Simulation summary

Within r2SCAN, a Si vacancy with added 2 H near the interface of SiO2 on 4H-SiC(11-20) (2.3 Å into the 4H-SiC from interface 1) (remark: one site in one model; the defect moves or rebonds away from this site; not checked against measurements) is found to have a binding energy (positive if bound) relative to 2 separate atoms of interstitial H 6.8 Å into the 4H-SiC (Fermi level at mid-gap of 4H-SiC) of 7.35 eV.